When diffusion of interstitial copper in zircon-type ZrSiO4 (q = +2, unpaired electrons: 1) is calculated with RPA+ on r²SCAN's orbitals (remark: this method missed its lab check), the diffusion barrier along [0 0 1] is 0.29 eV. We ran r²SCAN+rVV10 with HSE06 band edges on a cesium-on-cadmium antisite in orthorhombic CsHoCdTe3 (space group Cmcm) (Δμ at the growth limit of lowest defect ΔH_f) and found that its formation energy at the VBM for charge state +1 is 2.36 eV and its formation energy at the VBM for charge state 0 is 2.76 eV. When a defect pair of substitutional aluminum on the tin site and substitutional aluminum on the tin site in rutile SnO2 (space group P42/mnm) is calculated with PBE0, the (0/+) charge transition level above the VBM is 0.75 eV, the (−/0) charge transition level above the VBM is 1.04 eV and the (2−/−) charge transition level above the VBM is 1.95 eV. We ran r²SCAN on a defect pair of substitutional phosphorus on the silicon site and a silicon-on-nitrogen antisite in β-Si3N4 (remark: some electrons of P_Si–Si_N(-3) may be the host's own; P_Si–Si_N can rearrange into a lower defect) and found that its E_b ((P_Si-Si_N) (q = -3) formed from P_Si (q = -2) + Si_N (q = -1), isolated defects minus complex) is 3.39 eV. We ran r²SCAN on diffusion of interstitial oxygen in zinc-blende ZnS (space group F-43m) (q = -2) and found that its 3D migration barrier is 1.76 eV. We ran r²SCAN on the (1 1 0) cubic SrB6 surface (space group Pm-3m) (top layer a half-occupied layer of SrB2, then 2 B) and found that its outward displacement of the outermost Sr atoms relative to the slab centre is -0.22 Å and its outward displacement of the outermost B atoms relative to the slab centre is -0.26 Å. We ran r²SCAN+rVV10 on rhombohedral Ac2GeI2 (space group R-3m) and found that its monolayer thickness t (top to bottom atomic plane) is 7.71 Å, its strain ε of the layer when freed from the bulk is 0.0 %, its layer-to-layer distance in the crystal is 11.01 Å and its distance of closest approach between atoms of different layers is 4.26 Å. When the (0 0 1) orthorhombic Ta2C surface (space group Pnma) (top layer a half-occupied layer of Ta, then C, C and 4 Ta) is calculated with r²SCAN, the surface energy σ is 3.74 J/m². We ran r²SCAN+rVV10 with HSE06 band edges on substitutional lithium on the magnesium site in orthorhombic Ba2MgBi2 (space group Cmc21) (Δμ at the growth limit of lowest defect ΔH_f) and found that its formation energy at the VBM for charge state 0 is 0.70 eV and its formation energy at the VBM for charge state -1 is 0.72 eV. We ran r²SCAN with HSE06 band edges on the oxygen self-interstitial in orthorhombic Sr2GeO4 (space group Fddd) (Δμ at the growth limit of lowest defect ΔH_f) and found that its midgap formation energy is 2.17 eV. We ran r²SCAN on diffusion of interstitial gold in orthorhombic Si2N2O (space group Cmc21) (q = +1) and found that its migration energy barrier along the [0 0 1] direction is 0.54 eV. We ran r²SCAN on the (1 0 0) monoclinic CsTbP4O12 surface (space group P21) (top layer O, then O and P, from the bulk band edges) (remark: 4f levels left out) and found that its ionization energy is 8.51 eV. When a defect pair of substitutional arsenic on the silicon site and a silicon monovacancy in zinc-blende Si0.5Ge0.5 (space group F-43m) (ordered alloy) is calculated with HSE (remark: As_Si–v_Si(0) can rearrange into a lower defect; another spin is within 0.1 eV), the net spin magnetic moment m_s at defect charge 0 is 1 Bohr magnetons. When a defect pair of substitutional indium and the chromium interstitial in Si is calculated with HSE, the net spin magnetic moment m_s at defect charge +1 is 4 Bohr magnetons and the net spin magnetic moment m_s at defect charge 0 is 5 Bohr magnetons. We ran r²SCAN+rVV10 on the (1 3 1) monoclinic Y6Bi5Se surface (space group C2/m) (top layer Y6Bi5Se, then Y6Bi5Se) and found that its outward displacement of the outermost Y atoms relative to the slab centre is -0.18 Å, its outward displacement of the outermost Bi atoms relative to the slab centre is 0.22 Å and its outward displacement of the outermost Se atoms relative to the slab centre is -0.10 Å. When the (1 0 0) orthorhombic La2MgZnSe5 surface (space group Cmc21) (top layer La2MgZnSe5, then La2MgZnSe5, from the bulk band edges) is calculated with HSE, the E_vac − E_CBM is 3.26 eV. When the (0001) trigonal V6C2N surface (space group P-31m) (top layer a half-occupied layer of N, then 3 V) is calculated with r²SCAN, the outward displacement of the outermost N atoms relative to the slab centre is -0.23 Å. We ran r²SCAN with HSE06 band edges on substitutional aluminum on the zinc site in monoclinic ZnBe2Se3 (space group Cc) and found that its number of unpaired spins in charge state +1 is 0.00, its number of unpaired spins in charge state 0 is 1 and its number of unpaired spins in charge state -1 is 0.00. We ran HSE on the (1 0 1) tetragonal Cs2HgO2 surface (space group I4/mmm) (top layer Cs, then O, from the bulk band edges) and found that its E_vac − E_CBM is 0.40 eV. When substitutional lanthanum on the strontium site in tetragonal SrZnPF (space group P4/nmm) is calculated with r²SCAN with HSE06 band edges (remark: further charges may be stable), the (0/+) charge transition level above the VBM is 1.70 eV and the (0/+) charge transition level below the CBM is 0.02 eV. When the (0001) trigonal Bi2Mg4O9 surface (space group P-3c1) (top layer Mg, then 3 O, from the bulk band edges) is calculated with r²SCAN, the E_vac − E_CBM is 4.24 eV. We ran r²SCAN with HSE06 band edges on the lithium interstitial in wurtzite BeTe and found that its (0/+) charge transition level above the VBM is 2.84 eV and its (0/+) charge transition level below the CBM is 0.07 eV. When the (3 3 1) cubic Na2Te surface (space group Fm-3m) (top layer Na, then Te, from the bulk band edges) is calculated with HSE, the ionization energy is 5.04 eV. We ran r²SCAN on the (001) surface of Sr2InTaO6 (space group C2/m) (ending in half a plane of In over O) and found that its surface energy σ is 1.68 J/m². We ran r²SCAN on the (1 1 0) NaCl-type ZrAs surface (top layer ZrAs, then ZrAs) and found that its outward displacement of the outermost Zr atoms relative to the slab centre is -0.29 Å and its outward displacement of the outermost As atoms relative to the slab centre is 0.16 Å. We ran r²SCAN on a learned potential's paths on boron diffusion via vacancies in orthorhombic NbNiB (space group Cmcm) (path: the easiest) and found that its activation barrier for hopping is 1.44 eV. We ran r²SCAN on the (10-11) surface of Ca3(PO4)2 (space group R-3m) (ending in half a plane of Ca over Ca and O, from the bulk band edges) and found that its ionization energy is 5.49 eV. We ran r²SCAN on the (1 1 0) spinel CdIn2S4 surface (top layer a half-occupied layer of S, then a half-occupied layer of In, a half-occupied layer of S and CdInS2) and found that its energy of occupied surface states above the valence band maximum is 0.61 eV and its mean in-plane tensile surface stress is 0.0 N/m. We ran r²SCAN+rVV10 with HSE06 band edges on La on Ba's site in BaCaMgSbP (space group Cmc21) (in the growth that favours it most) and found that its formation energy at the VBM for charge state +1 is -0.44 eV and its formation energy at the VBM for charge state 0 is 0.84 eV. When Al as a dilute alloying solute in orthorhombic MnFe6Ga6 (space group Immm) is calculated with r²SCAN (remark: it replaces Ga), the dissolution enthalpy under solute-saturated conditions is 0.06 eV, the solute-induced volume change is -0.7 Å³ per solute atom and the magnetic moment m of the solute is -0.1 Bohr magnetons. We ran r²SCAN on the (0 1 0) orthorhombic YBiO3 surface (space group Pnma) (top layer a half-occupied layer of BiO, then O) and found that its E_CBM − E_SS (lowest unoccupied surface state) is 0.12 eV and its mean in-plane tensile surface stress is 1.4 N/m. We ran r²SCAN+rVV10 with HSE06 band edges on substitutional nitrogen on the tellurium site in monoclinic Ag2Al2TeSe3 (space group C2) (Δμ at the growth limit of lowest defect ΔH_f) and found that its midgap formation energy is 2.26 eV.